LDA gives MgZn2CdSSeTe2 (P1) (remark: doubtful: it includes the strain energy of another functional's geometry) an E$_f$ of -0.64 eV atom⁻¹. rVV10 gives TaNbAgS$_4$ (P3m1, trigonal) an E$_f$ of -0.98 eV atom⁻¹.